Calculated properties

amorphous HfO2 with 6.7 OH/nm², (cyclopentadienyl)tris(dimethylamido)zirconium adsorbed on a full inhibitor layer of (dimethylamino)trimethylsilane (bound by SiMe3(NMe2) + H* → SiC3H9* + C2H7N; 2.5 per nm²), less one molecule per cell,, 1.19 nm² periodic slab model
functional: transition-state theory on HSE06-D3(BJ)//r²SCAN+rVV10
remark: not checked against measurements; one patch of a glass that a learned potential made; with estimated vibrations
molecular desorption activation energy from the local Arrhenius slope at 250 °C: 1.20 eV
log10 of the rate coefficient for molecular desorption in s⁻¹ at 150 °C: 4.7
log10 of the rate coefficient for molecular desorption in s⁻¹ at 250 °C: 7.4
log10 of the rate coefficient for molecular desorption in s⁻¹ at 350 °C: 9.3

clean W(110), MoCl5 adsorbed on a full inhibitor layer of 1-octanethiol (bound by OctSH → C8H17S* + ½ H2; 6.1 per nm²), 1.48 nm² periodic slab model
functional: transition-state theory on r²SCAN+rVV10
remark: not checked against measurements; the adsorbed precursor is ionized, so this holds only at about one per cell; with estimated vibrations
molecular desorption activation energy from the local Arrhenius slope at 400 °C: 0.78 eV
log10 of the prefactor of molecular desorption in s⁻¹ at 400 °C: 16.8
log10 of the rate coefficient for molecular desorption in s⁻¹ at 250 °C: 9.3
log10 of the rate coefficient for molecular desorption in s⁻¹ at 400 °C: 11.0
log10 of the rate coefficient for molecular desorption in s⁻¹ at 550 °C: 12.1